First-principles data

## bare Si(100), with buckled dimers (p(2×2)), band of the N-C stretch of CH2 bonded to C and N (mixed with the rock of CH3 bonded to C; the lower in wavenumber of 2 such; 2 modes per cell) at the reacting site after the step Hf(NEtMe)4 → Hf(NEtMe)3* + NEtMe*, 1.2 nm² cell
r2SCAN+rVV10 results
remark: the product may have lower forms
bond length averaged over the stretching bonds: 1.480 Å
bond-projected interatomic force constant in Cartesian coordinates: 15.5 eV/Å²
portion of the band attributable to the stated motion: 28 %

## clean Si0.25Ge0.75(001)-2×1, band of the antisymmetric Si-Cl stretch of Cl bonded to Si (one mode per cell) at the reacting site after the step SiH2Cl2(g) → SiHCl2* + H* (at the two atoms of one dimer (bare Si and bare Si)), 2.5 nm² cell
r2SCAN+rVV10 results
remark: the product may have lower forms
bond length averaged over the stretching bonds: 2.055 Å
bond-projected interatomic force constant in Cartesian coordinates: 14.5 eV/Å²

## hydroxylated monoclinic HfO$_2$(-111) slab carrying 2.3 bridging and 2.3 terminal OH groups per square nanometer, band of the O-H stretch of OH bonded to Hf (one mode per cell) at the reacting site before the step O-H* + HfBr4 → O-HfBr3* + HBr, 1.3 nm² cell
DFT (PBEsol) results
bond length averaged over the stretching bonds: 0.972 Å

## bare (0001) surface of α-Al$_2$O$_3$, band of the C-H stretch of CH3 bonded to N (the highest in wavenumber of 3 such; one mode per cell) at the reacting site after the step SiMe3(NMe2) → SiMe3* + NMe2*, 1.4 nm² cell
r2SCAN+rVV10 results
remark: the product may have lower forms
bond length averaged over the stretching bonds: 1.095 Å
bond-projected interatomic force constant in Cartesian coordinates: 28.9 eV/Å²

## α-cristobalite SiO$_2$(101) slab bearing 4.9 single silanols (≡Si-OH) per square nanometer of surface, band of the Si-Cl stretch of Cl bonded to Si (mixed with the skeletal bend at Si bonded to two C, Cl and O; one mode per cell) at the reacting site after the step O-H* + SiMe3Cl → O-SiMe2Cl* + CH4, 1.6 nm² cell
rev-vdW-DF2 results
remark: the product may have lower forms
bond length averaged over the stretching bonds: 2.127 Å

## hydroxylated wurtzite ZnO(0001), with 5.6 bridging OH per nm², band of the Mo-O stretch of O bonded to Mo (one mode per cell) at the reacting site after the step O-H* + MoO2Cl2 → O-MoO2Cl* + HCl, 1.1 nm² cell
rev-vdW-DF2 results
remark: the slab has an unscreened polarization field; the product may have lower forms
bond length averaged over the stretching bonds: 1.702 Å

## β-Si$_3$N$_4$(0001) functionalized with NH$_2$ at 6.0/nm² and NH at 6.0/nm², band of the antisymmetric N-H stretch of hydrogen-bonded NH2 bonded to Si (one mode per cell) at the reacting site before the step N-MoF5* + NH3 → N-MoF4(NH2)* + HF (earlier: MoF6 binds at N-H and loses F as HF; one surface proton had also moved), 1.5 nm² cell
DFT (PBEsol) results
bond length averaged over the stretching bonds: 1.025 Å

## H-passivated Ge(100)-2×1 surface made up of H–Ge–Ge–H dimers, band of the symmetric C-H stretch of CH2 bonded to C and N (2 modes per cell) at the reacting site after the step Ge-H* + Hf(NEtMe)4 → Ge-Hf(NEtMe)3* + HNEtMe, 1.3 nm² cell
DFT (PBEsol) results
remark: the product may have lower forms
bond length averaged over the stretching bonds: 1.114 Å